DFT results

| Formula | Symmetry | Method | Mean atomic volume [A^3/atom] |
|---|---|---|---|
| IrGe2 | Pnnm | HSE06 | 17 |